{"compound": "CuBSSe", "space_group": "Cc, monoclinic", "method": "DFT-PBEsol", "remark": "doubtful", "orientationally averaged electronic relative permittivity εr,∞": 9.293, "n_avg (long-wavelength limit, mean over directions)": 3.049}
{"compound": "Cd3PbSe4", "space_group": "Pm-3m, cubic", "method": "HSEsol", "density of states within about 0.4 eV of the Fermi energy [states/eV per atom]": 0.107, "arithmetic mean of the Voigt and Reuss shear moduli [GPa]": 30.97, "modulus of elasticity (Hill average) [GPa]": 80.64, "highest Γ-point phonon frequency of the simulation cell [cm⁻¹]": 148.7, "ν (Hill average)": 0.302, "vL (polycrystal) [km s⁻¹]": 3.805}
{"compound": "HfSnS2Se2", "space_group": "P-3m1, trigonal", "system": "-0.5% biaxial strain in the (0001) plane", "method": "r2SCAN+D3(BJ)", "a [Å]": 3.685, "length of lattice vector c [Å]": 12.13, "theoretical density [g/cm³]": 6.044, "mean distance to the closest neighbouring atom [Å]": 2.613, "minimum distance from S to its nearest neighbors [Å]": 2.576, "maximum distance from S to its first-shell neighbors [Å]": 2.576}
{"compound": "ordered BeS0.8Te0.2", "space_group": "I-4m2, tetragonal", "method": "DFT (LDA)", "compression modulus [GPa]": 92}
{"compound": "Hg4ZnSe2Te3", "space_group": "R3m, rhombohedral", "system": "-1% biaxial strain in the (11-20) plane", "method": "rev-vdW-DF2", "volume [Å3/atom]": 32.7}
{"compound": "Sn3Si4C3", "space_group": "R3m, rhombohedral", "method": "DFT-PBEsol", "volume [Å3/atom]": 17.5}
{"compound": "VSn", "space_group": "P6/mmm", "method": "DFT (r2SCAN)", "a [Å]": 5.436, "length of lattice vector c [Å]": 4.622, "theoretical density [g/cm³]": 7.145, "mean distance to the closest neighbouring atom [Å]": 2.743, "minimum pair distance r_min around Sn sites [Å]": 2.718}
{"compound": "Ag2HgZrS2TeSe", "space_group": "P1, triclinic", "method": "DFT (r2SCAN)", "remark": "doubtful", "electron effective mass [m_e]": 0.45}